Formula	Case	Method	Remark	⁶⁷Zn quadrupole coupling constant (C_Q) [MHz]	Electric field gradient asymmetry parameter
amorphous InGaZnO4	Zn atom (neighbours O at 1.94, 2.04 and 2.10 Å; H at 1.66 Å; nearest metal Ga at 3.00 Å; 1.59 Å from the defect) at an O vacancy holding one H (charge -1; as H on metal; the missing O was bonded to 2 In and 2 Zn; nearest metals Zn at 1.6 Å, Zn at 2.2 Å, In at 2.3 Å, In at 2.6 Å and Zn at 3.1 Å)	HSE06 on r2SCAN geometries	such values missed their lab check; a learned potential made the glass; it may ionize in a larger cell; metals trap two of the electrons, and in HSE06 such forms are almost never as stable as charge +1; includes a lasting rearrangement of the glass	-17.5	0.39